1. isolated slab with 6 metal-atom layers built from bulk ferroelectric Pca21 ZrO2 in the (001) orientation, polar axis c, 1 by 2 cell, positive face plus 2 OH⁻, negative face plus 2 H⁺, La for Zr (1) and F for O (1) per 53 Å² cell, middle-layer dopants: r2SCAN+rVV10 (remark: not checked against measurements; includes a rearrangement of a face) solution energy (taking up hexagonal La2O3 and HF and giving off monoclinic ZrO2 and H2O) -1.001 eV per La
2. unsupported 6-cation-layer HfO2 (101) slab cleaved from the tetragonal P42/nmc phase, indexed on a 3.6 × 3.6 × 5.2 Å cell, with 2 H2O taken up on each face, doped with 1 La for Hf and 1 interstitial H per 45 Å² cell, dopants in the middle layers: r2SCAN+rVV10 (remark: not checked against measurements) solution energy (taking up hexagonal La2O3 and H2O and giving off monoclinic HfO2) 0.001 eV per La